DFT results

## bismuth(III) sulfide, 2D slab, biaxially strained in plane by -1%
r²SCAN results
EA: 5.10 eV

## Ba2TiSbS6 (P-3m1, no. 164)
PBEsol results
cell volume per atom: 23.9 Å^3/atom

## Ba2Hf2P3Br3 (P-6m2, no. 187)
LDA results
computed E_gap: 0.00 eV

## YNi3GaBi (P-6m2)
PBE results
computed E_gap: 0.00 eV

## GeC3Si6 (Cm, no. 8), +2% equibiaxial strain in (001)
PBEsol results
largest C–ligand distance in the first coordination shell: 2.050 Å
out-of-plane strain ε⊥ for the (001) orientation: -1.384 %

## TiV2NbO8 (Pmmm), at 10 GPa
AM05+U results
near-Fermi-level density of states (DOS, window half-width ≈ 0.4 eV): 0.199 states/eV per atom
spin polarization around the Fermi energy: 73.85 %
largest local spin magnetic moment μ_spin: 1.356 μ_B

## caesium sulfide (Fm-3m, no. 225)
LDA results
remark: without LO-TO splitting
highest-frequency Γ mode without LO–TO splitting: 149 cm⁻¹

## KNaGa2Te4 (I422, no. 97)
GW (G0W0 from PBE) results
computed minimum direct band gap: 1.448 eV